Simulation summary

[rev-vdW-DF2] C40 NbSi2 in P6_422: Δ_fH at T = 298 K within the harmonic approximation = -0.521 eV/atom
[ωB97M-V/C-PCM//B3LYP-D4] the aqueous cleavage of the Si-O bond of SiH3-OSiH3 (a cluster model of hydrogen silsesquioxane) by HF2⁻, 3 further explicit waters, etchant at 1 mol/L, associative path (remark: this method missed its lab check; the change with temperature is unreliable): log10 of the reaction rate per bond in 1/s from the Eyring equation at 80 °C with 1 M etchant = 2.0
[transition-state theory with Eckart tunneling on ωB97M-V//ωB97X-D3(BJ)] reaction of MoCl5 with HI to form MoCl4I and HCl in the gas phase (remark: this method missed its lab check on rates): log10 k at 100 °C (high-pressure limit, k in cm³ molecule⁻¹ s⁻¹) = -18.3, log10 k at 200 °C (high-pressure limit, k in cm³ molecule⁻¹ s⁻¹) = -17.3, log10 k at 300 °C (high-pressure limit, k in cm³ molecule⁻¹ s⁻¹) = -16.6, log10 k at 400 °C (high-pressure limit, k in cm³ molecule⁻¹ s⁻¹) = -16.1
[r2SCAN+rVV10] a shorted capacitor of wurtzite AlN (0001) between NiSi2(110) electrodes, 8 cation planes thick, fluorite-type NiSi2 strained to fit the film, abrupt single-domain model, at the interface that the polarization points toward (remark: not checked against measurements; an electrode reconstructed): areal number density of film Al to electrode Si contacts = 9.6 per nm², minimum Al(film)–Si(electrode) interatomic distance d_min = 2.48 angstrom, average length of interfacial contacts between Al atoms of the film and Si atoms of the electrode = 2.56 angstrom, areal number density of film Al to electrode Ni contacts = 6.0 per nm², minimum Al(film)–Ni(electrode) interatomic distance d_min = 2.58 angstrom, average length of interfacial contacts between Al atoms of the film and Ni atoms of the electrode = 2.73 angstrom
[transition-state theory with Eckart tunneling on CCSD(T)//ωB97X-D3(BJ)] gas-phase reaction H2O + cyclo[OSiH2OSiH2] → HOSiH2OSiH2OH, second reactant: a molecular model of a siloxane ring of two Si; surface modeled: silica (remark: not checked against measurements): log10 k at 100 °C (high-pressure limit, k in cm³ molecule⁻¹ s⁻¹) = -20.3, log10 k at 200 °C (high-pressure limit, k in cm³ molecule⁻¹ s⁻¹) = -18.8, log10 k at 300 °C (high-pressure limit, k in cm³ molecule⁻¹ s⁻¹) = -17.7, log10 k at 400 °C (high-pressure limit, k in cm³ molecule⁻¹ s⁻¹) = -16.9
[HSE06-D3(BJ)//r2SCAN+rVV10] otherwise H-covered Si(001)-2×1, with one Ga atom just under the site, reaction SiHCl3(g) → SiHCl2* + Cl* (dissociative adsorption) at the two atoms of one dimer (bare Si and bare Si), 2.36 nm² cell (remark: not checked against measurements): adsorption energy of the reactant before it reacts (negative values mean binding) = -0.55 eV, energy of reaction, from isolated reactants to product = -1.83 eV
[rev-vdW-DF2] Ti_3/α-cristobalite SiO2(101) with 4.9 single Si–OH groups per nm², lowest-energy isomer identified, without surface reaction (remark: the same calculation in r2SCAN+rVV10 missed its lab check; may include a change of the surface itself; an atom lies within the surface; rests on an intact structure that is metastable against reacting with the surface; the flat form isn't level): reaction energy for cluster(N) → cluster(N−1) + isolated adatom, all adsorbed = 1.64 eV
[DFT-r2SCAN] cubic BN, diffusion of the As_N-v_N complex, path: the lowest for long-range travel, charge +1 (remark: not checked against measurements): diffusion energy barrier = 7.20 eV, activation volume for migration (positive when the barrier increases with pressure) = 3.9 Å3, minimum ∂E_m/∂ε_biax over orientations, (001) plane, tensile strain positive = -391 meV/%, strain derivative of the migration barrier for biaxial strain in the (001) plane (tensile positive), maximum over orientations = 237 meV/%, lowest (signed) strain coefficient of the migration energy among orientations, under uniaxial tension along [110] = -255 meV/%, highest change in migration barrier per unit tensile strain over all orientations, uniaxial stress along [110] = 148 meV/%
[r2SCAN+rVV10] wurtzite Ga0.75Sc0.25N containing 2.08 at.% indium relative to total cations, zero pressure, one Ga35Sc12InN48 SQS: average Bader charge of Ga = 1.65 e, average Bader charge of Sc = 1.89 e, average Bader charge of In = 1.53 e, average Bader charge of N = -1.71 e
[DFT-HSE06] alpha-CaF2, Hf_Ca defect: zero-phonon energy for hole capture at a centre of charge +1 = 6.99 eV, reorganization energy for hole capture by the q = +1 defect = 1.65 eV, mean phonon energy E_ph for capture of a hole by the +1 charge state = 56 meV, lower bound to the Huang-Rhys S factor for hole capture at a centre in charge state +1 = 29.7, classical activation barrier to radiationless hole capture at a centre of charge +1 = 4.32 eV, peak photon energy emitted if hole capture by the +1 charge state is radiative = 5.34 eV
[ωB97M-V//ωB97X-D3(BJ)] the gas-phase dissociation Si(O)Me2⁺ → SiMe2⁺ + O (remark: not checked against measurements): D(0 K) = 4.89 eV
[B2GP-PLYP-D3(BJ)//ωB97X-D3(BJ)] gas-phase dissociative electron attachment e⁻ + ZrCpMe → ZrCp + CH3⁻ (remark: not checked against measurements; a ground state's spin is unsure): 0 K thermochemical limit for the reaction = 3.20 eV
[DFT-PBEsol] Os2Al3 in I4/mmm, O_i defect (remark: not checked against measurements): E_f − E_f,min for O sites, Os-rich limit bounded by zero native defect formation energy = 0.03 eV, E_f − E_f,min for O sites, Al-rich limit bounded by zero native defect formation energy = 1.68 eV, formation energy relative to the most stable O site, at the midpoint of the chemical potential range = 0.85 eV
[rev-vdW-DF2] bilayer of H-WSTe (Te-W-S from the bottom) on MoSe2 midway between AbA BcB and AbA CaC stacking, sites labeled bottom to top, uppercase for anions and lowercase for cations, strained to the same lattice parameter (remark: not checked against measurements; sensitive to the choice of valence shells): total energy relative to the AbA BcB configuration = 11.46 meV per unit cell, interlayer separation measured between the facing planes of atoms = 3.476 angstrom
[r2SCAN-D4//ωB97X-D3(BJ)] gaseous Ti(NHMe)4, name: tetrakis(methylamido)titanium (remark: not checked against measurements): vertical ionization energy = 7.35 eV, IP_ad = 6.88 eV, adiabatic electron affinity = 0.01 eV, first VDE of the corresponding monoanion = 0.45 eV
[r2SCAN with half a core hole] low-density amorphous InGaZnO4 (5.53 g/cm³), O atom (neighbours Ga at 1.84 Å (which has 4 O), Zn at 1.98 Å (4 O), In at 2.17 Å (5 O), Ga at 2.27 Å (5 O)), defect-free, melt-quenched sample 1, broadened by 1 eV, energy scale aligned to the experimental peak of ZnO (remark: not checked against measurements; a learned potential made the glass): O K-edge σ_abs at peak 1 of 3 = 1.36 Mb, maximum cross-section σ_max of O K-edge absorption peak 2 of 3 = 0.72 Mb, O K-edge absorption cross section at the 3rd of 3 peaks = 0.76 Mb
[DFT-PBEsol] AlN(10-10) slab with a single H adsorbed on every top-layer N and a single NH2 on every top-layer Al, band of the Mo-Cl stretch of Cl bonded to Mo (one mode per cell) at the reacting site after the step N-H* + MoO2Cl2 → N-MoO2Cl* + HCl, A_cell = 0.9 nm² (remark: the product may have lower forms): mean bond distance of the stretching bonds = 2.373 angstrom
[PBEsol + dilute-defect thermodynamics] Al3Ni in Pnma, Al_i defect, displacing one Ni atom from its lattice site (remark: not checked against measurements): effective energy of formation of the defect at low temperature, stoichiometric crystal = 2.07 eV
[r2SCAN-D4/SMD//B3LYP-D4] the aqueous cleavage of the Ge-O bond of Ge(OH)3-OSi(OH)3 (a cluster model of SiGe's oxide) by F⁻, 3 further explicit waters, etchant at 1 mol/L, associative path (remark: this method missed its lab check): overall free-energy barrier ΔG‡ (25 °C, largest climb from the reactants or any earlier minimum) = 55.7 kJ mol⁻¹, log10 of the reaction rate per bond in 1/s from the Eyring equation at 25 °C with 1 M etchant = 3.0
[DFT-r2SCAN] C substituting for Si at the coincidence interface of C54 TiSi2(001) with Si-terminated 3C-SiC(111), 0.59 nm² per solute atom, 3:7 coincidence of surface unit cells, 10.7° in-plane rotation, strain in SiC of 1.6% and 1%, a-axis shortest and c-axis longest (remark: this method missed its lab check; an idealized interface, with no sites tried inside the SiC; includes a transfer of charge that parted faces wouldn't have): ΔW_sep per solute atom (Rice-Wang), solute on the SiC fracture surface, negative for embrittlement = 1.67 eV, ΔW_sep/A, solute on the SiC fracture surface = 0.45 J/m^2
[DFT-r2SCAN] amorphous In-Ga-Zn oxide (In:Ga:Zn = 3:1:1), O atom (bonded to 3 In and 1 Zn; 2.85 Å from the defect) at interstitial H (charge -1; as a hydroxyl; nearest metals In at 2.5 Å, In at 2.6 Å, In at 2.7 Å, Zn at 2.8 Å and In at 2.8 Å) (remark: such values missed their lab check; a learned potential made the glass; metals trap two of the electrons, and in HSE06 such forms are almost never as stable as charge +1; includes a lasting rearrangement of the glass): ¹⁷O quadrupole coupling C_Q (eQV_zz/h) = 3.03 MHz, electric-field-gradient (EFG) asymmetry η = 0.58
[r2SCAN+rVV10 on rescaled r2SCAN geometries] Ni3Al in Pm-3m, B trapped at a vacancy of Ni, B next to 5 Ni, including the vacancy's formation, B taken from α-rhombohedral B, removed Ni referred to the pure element (remark: not checked against measurements; run without spin, though r2SCAN would give the crystal moments): solution energy without ZPE correction = 0.44 eV
[r2SCAN+rVV10] bare C54 TiSi2(001) surface, reaction butanal → C4H7O* + H* (by C-H scission), slab cell with a surface area of 1.57 nm² (remark: other bonds change too; the slab has a lower form): d_TS(C–H) of the bond cleaved in the reaction = 1.71 angstrom, lower bound on the magnitude of the imaginary vibrational frequency at the transition state = 721 1/cm, ZPE(TS) − ZPE(separated reactants) = -0.12 eV
[RPBE] Al at the Σ5 (001) twist grain boundary in fcc Ir, one solute atom per 0.74 nm² (remark: the same calculation in r2SCAN missed its lab check): min E_seg vs. substitutional solute in bulk Ir (E_seg < 0: segregation favored) = -0.21 eV
[harmonic transition-state theory on RPBE//rev-vdW-DF2] the reaction CCCCC* → CCCC* + C* on Al/Ir-terminated IrAl(110): base-10 logarithm of the forward reaction rate constant in s⁻¹ at 200 °C = -9.9, base-10 logarithm of the forward reaction rate constant in s⁻¹ at 300 °C = -5.9, base-10 logarithm of the forward reaction rate constant in s⁻¹ at 400 °C = -3.2, log10 of the reverse rate constant in s⁻¹ at 300 °C, per site at unit coverages = 0.2
[DFT (LDA)] polar orthorhombic (Pca21) ZrO2 with Ba on 3.12% of the cation sites and compensating vacancies on 1.56% of the O sites, (111) growth plane, +3% biaxial strain, disorder represented by a single quasi-random Zr31BaO63 supercell (remark: not checked against measurements): mean strain-clamped static permittivity, electronic plus ionic = 30.0, out-of-plane static dielectric constant at fixed strain = 29.1, mean high-frequency relative permittivity = 5.44, ε_aa(0) at fixed strain, a being the long axis = 23.8, ε_b at fixed strain (static) = 31.0, ε_c at fixed strain (static, polar axis) = 35.3
[HSE06 on r2SCAN geometries] amorphous mixed oxide of indium, gallium and zinc in the atomic proportions 2:2:1, O atom (bonded to 1 In and 2 Ga at 1.84 to 2.17 Å), non-defective cell, melt-quench realization 7 (remark: such values missed their lab check; a learned potential made the glass): ¹⁷O quadrupole coupling C_Q (eQV_zz/h) = 5.58 MHz
[DFT-PBEsol] Ba2TiO4 (Ruddlesden-Popper), (001) film at +2% biaxial strain, space group Cmcm (remark: not checked against measurements): frequency of the lowest optical mode at Γ in the 28-atom cell without LO-TO splitting = 51 1/cm, highest zone-centre optical phonon frequency in the 28-atom cell without LO-TO splitting = 720 1/cm
[DD-RSH-CAM] wurtzite ZnO, Ge_Zn defect (remark: a further charge may be stable): most positive stable charge state = 2 e, lower limit of the stable charge states = 0.00 e
[DFT-r2SCAN] amorphous Ga2O3, O atom (bonded to 3 Ga; 2.81 Å from the defect) at interstitial H (charge -1; as H on metal; nearest metals Ga at 1.5 Å, Ga at 2.9 Å, Ga at 2.9 Å, Ga at 3.0 Å and Ga at 3.0 Å) (remark: such values missed their lab check; a learned potential made the glass; usually not the lowest form at this charge; includes a lasting rearrangement of the glass): ¹⁷O quadrupole coupling C_Q (eQV_zz/h) = 6.05 MHz, electric-field-gradient (EFG) asymmetry η = 0.15
[LAK on r2SCAN geometries] amorphous In-Ga oxide (In:Ga = 1:1), Ga atom (bonded to 4 O; 3.73 Å from the defect) at an O vacancy (charge +2; the missing O was bonded to 4 In; nearest metals In at 2.1 Å, In at 2.2 Å, In at 2.5 Å, In at 2.7 Å and Ga at 3.7 Å) (remark: such values missed their lab check; a learned potential made the glass): ⁷¹Ga QCC (C_Q) = -6.9 MHz
[DFT-PBEsol] BaTiO3 (perovskite, 8 f.u.) with Ba-for-Ti substitution (×1) and O vacancy (×1), lowest-energy configuration found, zero stress, space group Cm, pseudocubic axes with a ≤ b ≤ c (remark: the same calculation in PBEsol on the r2SCAN+rVV10 structure missed its lab check): electronic dielectric constant along a = 4.94, relative permittivity at optical frequencies for E ∥ b = 4.94, high-frequency relative permittivity parallel to the c axis = 4.63